compound & symmetry & theory & remark & result \\
\hline
RbK3Mn2F12 & P-4m2 & r2SCAN+U & the magnetic order is undecided & largest local moment 2.50 μ_B; magnetic polarization J 0.00 T; energy advantage of parallel spin alignment over the best alternative arrangement 0.0 meV per magnetic atom \\
monoclinic MoTcN10Cl4 & Cm, No. 8 & r2SCAN+rVV10 & - & formation energy -0.41 eV per atom \\
Y2InGe2 & P4/mbm & DFT (r2SCAN) & - & formation energy -0.81 eV per atom \\
imiterite (Ag2HgS2) & - & hybrid DFT (HSE06) & - & theoretical VBM–CBM gap 1.45 eV \\
cubic SrCa & Pm-3m, No. 221 & DFT-PBE & - & formation energy 0.03 eV per atom \\
cubic LaFe4Si12 & Im-3, No. 204 & DFT (r2SCAN) & the magnetic order is undecided & largest local moment 0.45 μ_B; magnetic polarization J 0.00 T; absolute spin polarisation at the Fermi level 0.0 %; energy advantage of parallel spin alignment over the best alternative arrangement -3 meV per magnetic atom \\
CaZnTl & P-6m2 & DFT (r2SCAN) & - & mass density 7.12 g/cm^3; E_hull (compound itself excluded from the hull) 21 meV/atom; cohesive energy 2.25 eV per atom; DOS at EF 0.26 per eV per atom \\
rhombohedral Li3Hf3N5 & R3m, No. 160 & DFT (r2SCAN) & - & atomic volume 11.1 Å³ per atom \\